Within r2SCAN molecular dynamics, the recoil ejection of TiF from the surface of F-modified TiN(100) (N → 3 F, 1.4 per nm²), initially bare (centre-of-mass kick of 8.397 eV on TiF along the outward normal, anchored by 4 Ti-N and 1 Ti-F bonds, Ti lying 1.79 Å under the highest atom, 0.71 nm² cell, 0 K, one trajectory) is found to have a restoring force on the TiF group at t = 10.41 fs of 2.34 eV/Å, a restoring force on the TiF group at t = 22.28 fs of 3.57 eV/Å, a restoring force on the TiF group at t = 35.51 fs of 3.36 eV/Å, a restoring force on the TiF group at t = 50.51 fs of 2.66 eV/Å, a restoring force on the TiF group at t = 70.16 fs of 1.29 eV/Å and a restoring force on the TiF group at t = 92.61 fs of 0.89 eV/Å.